Simulation summary

Compound; Space group; Case; Functional; Remark; Result
monoclinic HfO2; P21/c; Sn(Hf)–Nb(Hf) pair, charge 0, spin 1/2, about C1 symmetry, nucleus: Nb with 7 O at 1.98 to 2.27 Å, part of the defect and with the most spin; r2SCAN on HSE06 geometries; "transition-metal guests' couplings missed their lab check; much of the isotropic part may be the PAW potential's error; the PAW potential put a test molecule's isotropic part far off; the orbital term is left out, and may be large; in a test radical the isotropic part was over 25% off the all-electron value"; isotropic HFCC of niobium-93 -261 MHz
amorphous In-Ga mixed oxide with a molar In-to-Ga ratio of 1:5; -; "Ga atom (with a share of the trapped electrons; neighbours O at 1.85, 1.89 and 1.95 Å; nearest metal In at 2.53 Å; 4.82 Å from the defect) at interstitial H (charge -1; as a hydroxyl; nearest metals Ga at 2.2 Å, Ga at 2.4 Å, In at 2.7 Å, In at 3.0 Å and Ga at 3.2 Å)"; HSE06 on r2SCAN geometries; "such values missed their lab check; a learned potential made the glass; metals trap two of the electrons, and in HSE06 such forms are almost never as stable as charge +1; includes a lasting rearrangement of the glass; the sign means little, as η is near 1"; "nuclear quadrupole coupling constant C_Q of ⁷¹Ga 19.5 MHz; asymmetry parameter of the nuclear quadrupole interaction 0.89"
beta-Ga2O3; -; point defect Be(Ga), on the Ga site with 4 O neighbours at a mean 1.84 Å, net spin 2 μB at charge +1 and 1 μB at charge 0; DD-r2SCAN; "the same atoms are lower as another defect; the carrier changes its orbital on the way; the host also self-traps holes; from an extrapolated curve; such barriers missed their lab check, and real ones can be far lower"; classical barrier for hole capture at charge state 0 (configuration-coordinate diagram) 0.00 eV
α-cristobalite SiO2(101) surface with 4.9 single silanol groups/nm²; -; "reaction O-InMe2* + N2O → O-InMe(OMe)* + N2 (oxidant's insertion; following O-H* + InMe3 → O-InMe2* + CH4; the grafted In is bonded to one O and one OH of the surface), 1.63 nm² cell"; r2SCAN+rVV10; -; "length of the newly formed In–O bond in the product 2.03 angstrom; length of the newly formed C–O bond in the product 1.42 angstrom"
clean Ir(111); -; "band of the bend of CH bonded to two C and Ir (mixed with the skeletal bend at CH bonded to two C and Ir; the 6th highest in wavenumber of 6 such; one mode per cell) at the reacting site after the step Pt(MeCp)Me3 → Pt(MeCp)Me2* + Me*, 1.0 nm² cell"; GGA-PBEsol; "such values missed their lab check in r2SCAN+rVV10; other bonds also changed, which the equation doesn't show; the product may have lower forms"; band position (harmonic approximation) 579 cm-1
one adsorbed C atom on an Re(0001) substrate; -; -; transition-state theory on r2SCAN+rVV10; this method missed its lab check on barriers; "single-path hopping rate in the most favourable direction at 25 °C 81000 s⁻¹; single-path hopping rate in the most favourable direction at 100 °C 3.4e+06 s⁻¹; single-path hopping rate in the most favourable direction at 250 °C 2.4e+08 s⁻¹; single-path hopping rate in the most favourable direction at 400 °C 2.6e+09 s⁻¹"
*CH3CCH2N(CH3)CH3 → *N(CH3)2 + *CH3CCH2 on the Al-terminated (100) facet of NiAl; -; -; RPBE//rev-vdW-DF2; -; forward barrier Ea,fwd, referenced to the adsorbed reactant 0.64 eV
3-atom manganese cluster on the bare (0001) face of β-Si3N4; -; lowest form found, unreacted with the surface; rev-vdW-DF2; "the same calculation in r2SCAN+rVV10 missed its lab check; the surface is metastable, as it has a lower form"; "per-atom dissociation energy of the supported cluster into isolated adatoms -0.32 eV; adatom detachment energy (one atom, final state an isolated adatom) 0.13 eV; per-atom atomization energy of the supported cluster, to free atoms and the bare surface 3.93 eV"